amorphous In-Ga-Zn oxide (In:Ga:Zn = 1:3:2), 12 In atoms, defect-free, quenched sample 7 by r2SCAN meta-GGA (remark: not checked against measurements; a learned potential made the glass) → initial-state contribution to the indium 1s binding-energy shift, averaged over the 7 atoms bonded to 5 O and referenced to the average of all indium atoms -0.01 eV, initial-state contribution to the indium 1s binding-energy shift, averaged over the 3 atoms bonded to 6 O and referenced to the average of all indium atoms -0.01 eV
a-In–Ga–Zn–O with cation ratio In:Ga:Zn = 1:2:1, 18 In atoms, quenched sample no. 4, free of defects by r2SCAN meta-GGA (remark: not checked against measurements; a learned potential made the glass) → initial-state contribution to the indium 1s binding-energy shift, averaged over the 7 atoms bonded to 5 O and referenced to the average of all indium atoms 0.09 eV, initial-state contribution to the indium 1s binding-energy shift, averaged over the 11 atoms bonded to 6 O and referenced to the average of all indium atoms -0.05 eV
a-InGaZnO₄ cooled at a rate of 3 × 10¹² K/s, 24 In atoms, quenched sample no. 7, free of defects by r2SCAN meta-GGA (remark: not checked against measurements; a learned potential made the glass) → initial-state contribution to the indium 1s binding-energy shift, averaged over the 9 atoms bonded to 5 O and referenced to the average of all indium atoms 0.15 eV, initial-state contribution to the indium 1s binding-energy shift, averaged over the 13 atoms bonded to 6 O and referenced to the average of all indium atoms -0.11 eV
amorphous indium gallium oxide with an atomic In:Ga ratio of 3:1, 54 In atoms, quenched sample no. 2, free of defects by r2SCAN meta-GGA (remark: not checked against measurements; a learned potential made the glass) → initial-state contribution to the indium 1s binding-energy shift, averaged over the 20 atoms bonded to 5 O and referenced to the average of all indium atoms 0.00 eV, initial-state contribution to the indium 1s binding-energy shift, averaged over the 31 atoms bonded to 6 O and referenced to the average of all indium atoms -0.01 eV